InAlSb2 in Cm
functional: PET-OMat-S (machine-learned potential)
average volume per atom: 26 Å^3/atom

BaSrS3 in #109
functional: DFT (PBEsol)
calculated bandgap: 1.4 eV